Calculated properties

perturbation theory (r2SCAN) predicts that GeSeS (space group #9) (temperature: 300, bands: hse06, carriers: holes, doping: 19) has a clamped-ion permittivity ε<sub>∞</sub> used for AMSET transport calculations of 5.9.

perturbation theory (r2SCAN) predicts that LuCuCd<sub>2</sub>Se<sub>4</sub> (space group #156) (temperature: 300, bands: hse06, carriers: electrons, doping: 19) has a clamped-ion permittivity ε<sub>∞</sub> used for AMSET transport calculations of 7.4.

perturbation theory (r2SCAN) gives Y<sub>2</sub>SiCl<sub>2</sub> (space group #166) (temperature: 600, bands: hse06, carriers: electrons, doping: 20) a clamped-ion permittivity ε<sub>∞</sub> used for AMSET transport calculations of 13.9.

perturbation theory (r2SCAN) predicts that LiSr<sub>2</sub>CuN<sub>2</sub> (space group #12) (temperature: 300, bands: hse06, carriers: holes, doping: 19) has a clamped-ion permittivity ε<sub>∞</sub> used for AMSET transport calculations of 6.0.

r2SCAN gives CaBe<sub>2</sub>P<sub>2</sub> (space group #164) (temperature: 300, carriers: holes, doping: 19) a clamped-ion permittivity ε<sub>∞</sub> used for AMSET transport calculations of 8.6, a static dielectric constant ε<sub>s</sub> (AMSET input) of 14.2, a ħω_po of 48 meV and a longitudinal modulus used as AMSET input of 173 GPa.

perturbation theory (r2SCAN) gives Be<sub>2</sub>GeO<sub>4</sub> (space group #2) (temperature: 300, bands: hse06, carriers: electrons, doping: 19) a clamped-ion permittivity ε<sub>∞</sub> used for AMSET transport calculations of 3.0.

r2SCAN predicts that BaCdTe<sub>2</sub> (space group #140) (temperature: 300, carriers: electrons, doping: 19) has a clamped-ion permittivity ε<sub>∞</sub> used for AMSET transport calculations of 8.0.

perturbation theory (r2SCAN) gives tin diselenide (space group #166) (temperature: 300, bands: hse06, carriers: electrons, doping: 19) a clamped-ion permittivity ε<sub>∞</sub> used for AMSET transport calculations of 8.2.

perturbation theory (r2SCAN) predicts that defect chalcopyrite zinc aluminum selenide (temperature: 300, bands: hse06, carriers: holes, doping: 19) has a clamped-ion permittivity ε<sub>∞</sub> used for AMSET transport calculations of 5.6.

perturbation theory (r2SCAN) gives InTiTaO6 (space group P42nm) (temperature: 300, bands: hse06, carriers: holes, doping: 19) a clamped-ion permittivity ε<sub>∞</sub> used for AMSET transport calculations of 5.4.

perturbation theory (r2SCAN) predicts that ZnBe<sub>4</sub>S<sub>5</sub> (space group #82) (temperature: 300, bands: hse06, carriers: holes, doping: 19) has a clamped-ion permittivity ε<sub>∞</sub> used for AMSET transport calculations of 5.1.